SCAN predicts that Na<sub>4</sub>NiPdAs<sub>4</sub> (space group C2/m) (remark: doubtful: it includes the strain energy of another functional's geometry) has an E<sub>f</sub> of -0.50 eV per atom.